DFT results

Within PBEsol, the band of the symmetric C-H stretch of CH3 bonded to N (2 modes per cell) at the reacting site before the step O-Hf(C5H5)(NMe2)(OH)* + H2O → O-Hf(C5H5)(OH)2* + HNMe2 (earlier: HfCp(NMe2)3 binds at O-H and loses NMe2 as HNMe2, then H2O replaces the grafted group's NMe2 with OH, releasing HNMe2) on OH-terminated α-cristobalite SiO2(101) with 4.9 single Si-OH groups per nm² (slab model with a cell area of 1.6 nm²) (remark: not checked against measurements; rough, from few k-points) is found to have an absolute IR intensity A per cell (E ∥ surface, both directions summed) of 110 km/mol.